compound & space group & system & method & remark & result \\
\hline
one H atom on free-standing monolayer h-BN, four-atom hole around one N (that N and its three neighbours removed) & - & - & r2SCAN+rVV10 & not checked against measurements; roughly relaxed, and needn't be a minimum or a saddle & energy relative to the free atom (held at the neck of the widest channel) 0.35 eV \\
cubic Al₃Li & Pm3̄m & (Oᵢ–v_Al) defect complex & r2SCAN & not checked against measurements; may not be converged with the cell's size & formation energy relative to that of O's most stable site (extreme Al-rich limit, where a native defect costs no energy) 0.92 eV; formation energy relative to that of O's most stable site (extreme Li-rich limit, where a native defect costs no energy) 0.79 eV; formation energy relative to that of O's most stable site (chemical potentials midway between their two extremes) 0.86 eV \\
cubic zinc telluride & F4̄3m & (Hᵢ–Hᵢ) defect complex, charge 0, nearly D2d symmetry, local vibrational mode: the 2nd highest of 4, mainly a rattling of the whole H2 molecule, 2-fold degenerate & r2SCAN & - & isotope shift of the harmonic wavenumber (D in place of H at both of the defect's H) -165.5 cm-1; harmonic H/D wavenumber ratio (D in place of H at both of the defect's H) 1.409 \\
low-cristobalite SiO₂(101) (single-silanol coverage: 4.9 nm⁻²) & - & band of the O-H stretch of OH bonded to Sn (3 modes per cell) at the reacting site before the step Sn-O-H* + HfCl4 → Sn-O-HfCl3* + HCl (earlier: SnCl4 binds at O-H and loses Cl as HCl, then H2O replaces the grafted group's Cl with OH, releasing HCl (three times)), in-plane cell area of 1.6 nm² & r2SCAN+rVV10 & such values missed their lab check in r2SCAN+rVV10 & harmonic wavenumber of the band's lowest mode 3760 cm-1; harmonic wavenumber of the band's highest mode 3801 cm-1 \\
rock salt-type AlN:In,Y (4.17% In, 4.17% Y, relative to all cations) & - & relaxed lattice parameters and positions (zero stress), one Al₄₄In₂Y₂N₄₈ SQS, no configurational averaging & HSE06 on r2SCAN+rVV10 geometries & not checked against measurements & highest filled level relative to the wurtzite phase's (aligned at the anions) 0.80 eV; lowest empty level relative to the wurtzite phase's (aligned at the anions) 0.91 eV \\
Ti3SiC2 & P63/mmc & La migration by the vacancy mechanism, on Si's site, paired with a vacancy of Si & optB86b-vdW on r2SCAN geometries & the same calculation in r2SCAN missed its lab check & activation energy of diffusion at a fixed vacancy concentration 0.76 eV \\
gallium zinc oxide (amorphous, 1 Ga per 5 Zn) & - & O atom (bonded to 1 Ga and 3 Zn; 2.93 Å from the defect) at an O vacancy holding two H (charge +2; as one H on metal and a hydroxyl; the missing O was bonded to 4 Zn; nearest metals Zn at 1.9 Å, Zn at 1.9 Å, Zn at 2.3 Å, Zn at 2.9 Å and Zn at 3.1 Å) & HSE06 on r2SCAN geometries & such values missed their lab check; a learned potential made the glass & quadrupole coupling C_Q of ¹⁷O 2.83 MHz \\
reaction 2 [RuF5]2(g) + 16 SiH3Cl(g) → Ru4Si3(s) + 5 SiF4(g) + 8 SiCl2(g) + 24 H2(g) & - & - & rev-vdW-DF2 & this method missed its lab check, putting depositions too far uphill & electronic reaction energy -33.28 eV \\
hafnon (hafnium silicate) & - & point defect Co_Hf, charge +1, spin 3, about C1 symmetry, nucleus: Co with 5 O at 1.93 to 2.13 Å, part of the defect and with the most spin & r2SCAN on HSE06 geometries & not checked against measurements; a lower, rearranged state exists; the ground state is unsure & quadrupole coupling eQVzz/h of ⁵⁹Co 132 MHz \\
bixbyite Y₂O₃(111) fluorinated to 3.1 bridge-bonded F atoms nm⁻² & - & C atom (in C5HF6O2; bonded to 3 F and C; C-F 1.33 to 1.38 Å, C-C 1.53 Å) of reacted hexafluoroacetylacetone (enol) (split into C5HF6O2 (on Y) and H (on O)), θ = 0.52 nm⁻² & HSE06 ΔSCF on r2SCAN+rVV10 geometries & not checked against measurements; other products may be lower; less sure, as electrons probably drifted into a level that the hole pulls down & core-level C 1s binding-energy shift (relative to C bonded to 3 F and C in gaseous Hhfac, 1.32, 1.34, 1.35 and 1.54 Å from its heavy neighbours) -1.01 eV \\
baddeleyite (zirconium dioxide) & - & point defect Pd_Zr, charge +2, spin 1, about C1 symmetry, nucleus: Zr with 7 O at 2.03 to 2.33 Å, 2.33 Å from the atom with the most spin & HSE06 & hardly checked against measurements for such a metal; a lower, rearranged state exists; the isotropic part lacks core polarization & axial ⁹¹Zr hyperfine coupling b (A∥ = a + 2b) -0.43 MHz \\
substitutional Ti on the Al site of the Σ9(221)[11̄0] symmetric tilt grain boundary in CsCl-type NiAl & - & 1.35 at/nm² of solute & r2SCAN & a lower structure may exist & shortest Ti-Ni distance 2.45 Å; shortest Ti-Al distance 2.69 Å; Bader charge of the Ti solute 1.36 e; expansion normal to the boundary, relative to the clean one 0.00 Å \\